First-principles data

LAK on r2SCAN geometries gives the O atom (of those within 4 Å) whose 1s level changes most at an O vacancy holding one H (charge -1; with two electrons trapped on metals) in amorphous InGaZnO4 of low density (4.75 g/cm³) (remark: such values missed their lab check; a learned potential made the glass; most sites may ionize in a larger cell; some sites aren't minima in HSE06; some sites include a lasting rearrangement of the glass; most sites are probably less stable than at charge +1) a mean absolute nuclear quadrupole coupling constant C_Q of oxygen-17 across 26 sites of 3.88 MHz, a minimum magnitude of the ¹⁷O quadrupolar coupling constant C_Q over 26 sites of 1.40 MHz, an unsigned ¹⁷O QCC (C_Q), max. over 26 sites of 6.06 MHz, a spread (1 s.d.) in the absolute value of the nuclear quadrupole coupling constant C_Q of ¹⁷O among 26 sites of 1.26 MHz and an average absolute ¹⁷O quadrupole coupling constant C_Q for the 3 sites where O is bonded to 2 In and 1 Ga of 4.50 MHz.